Calculated properties

1. monoclinic hafnium(IV) oxide (P2₁/c, monoclinic), N-Ti pair (Nᵢ–Ti_Hf), charge 0, spin 1/2, about C1 symmetry, nucleus: O with 1 N at 1.32 Å, 1 Ti at 1.94 Å and 2 Hf at 2.54 to 2.81 Å, part of the defect, 1.32 Å from the atom with the most spin: r2SCAN on HSE06 geometries (remark: this charge is never the stable one) quadrupolar coupling constant χ of oxygen-17 -8.30 MHz, net unpaired spin inside the atomic Voronoi polyhedron 0.338 electrons